crystal	symmetry	case	functional	remark	result
orthorhombic Gd2TiO5	-	temperature: 300, mass of: Gd, mass: 47.9	Boltzmann equation in r2SCAN+U, with Gd's mass set to 47.9	without scattering by spins	mean lattice thermal conductivity at 300 K by the Boltzmann equation in r2SCAN+U, with one element's mass changed 8.30 W/(m K); lattice thermal conductivity in its best direction at 300 K by the Boltzmann equation in r2SCAN+U, with one element's mass changed 12.23 W/(m K); lattice thermal conductivity in its worst direction at 300 K by the Boltzmann equation in r2SCAN+U, with one element's mass changed 6.28 W/(m K); ratio of the best direction's lattice thermal conductivity to the worst's at 300 K by the Boltzmann equation in r2SCAN+U, with one element's mass changed 1.95; mean lattice thermal conductivity with one isotope of each element at 300 K by the Boltzmann equation in r2SCAN+U, with one element's mass changed 8.35 W/(m K); lattice thermal conductivity along a at 300 K by the Boltzmann equation in r2SCAN+U, with one element's mass changed 6.28 W/(m K)
Ga4TeSe3	Cm	-	an optimally tuned hybrid (PBE-based)	-	tuned share of exact exchange at short range 29.4 %; spread of the Wannier function that it's tuned on 2.74 Å²